DFT results

- Al3AgCa3Ge2 (space group P-62m, No. 189): DFT (r2SCAN) (remark: metallic, and in good metals electrons carry most of the heat) B/G 1.22, vl 5.78 km s⁻¹, shear wave velocity 3.61 km s⁻¹, mean sound speed 3.98 km s⁻¹, θD 430 K, minimum phonon thermal conductivity 0.95 W/m·K
- LaYRh2B2N2 (space group P4mm): DFT (r2SCAN) average interband dielectric loss factor ε″ over the 800–2500 nm band 8.3